First-principles data

Calculations on triclinic RuAsSe [P-1, no. 2] with r2SCAN+rVV10 yield an energy relative to competing phases of 29 meV atom⁻¹.
Calculations on hexagonal MoReSi2 [P-6m2, no. 187] with r²SCAN yield an energy relative to competing phases of 138 meV atom⁻¹ and a DOS at EF of 0.37 per eV per atom.